Na₂TcI₆ [R3̄, rhombohedral] | r2SCAN with spin-orbit coupling in second variation | K (r2SCAN): 0.01 MJ/m³ | magnetocrystalline anisotropy energy per magnetic atom (r2SCAN): 0.025 meV | orbital contribution μL to the moment of the most magnetic atom in r²SCAN: 0.071 μB
Li₃FeO₄ [P2/c, monoclinic] | r2SCAN with spin-orbit coupling in second variation | K (r2SCAN): 0.04 MJ/m³ | magnetocrystalline anisotropy energy per magnetic atom (r2SCAN): 0.016 meV | orbital contribution μL to the moment of the most magnetic atom in r²SCAN: 0.001 μB
LiMnWCl6 [P312] | r2SCAN with spin-orbit coupling in second variation | K (r2SCAN): 2.40 MJ/m³ | magnetocrystalline anisotropy energy per magnetic atom (r2SCAN): 1.592 meV | orbital contribution μL to the moment of the most magnetic atom in r²SCAN: 0.001 μB
LiNbO3-type FeInO₃ | r2SCAN with spin-orbit coupling in second variation | K (r2SCAN): -0.20 MJ/m³ | magnetocrystalline anisotropy energy per magnetic atom (r2SCAN): -0.071 meV | orbital contribution μL to the moment of the most magnetic atom in r²SCAN: 0.014 μB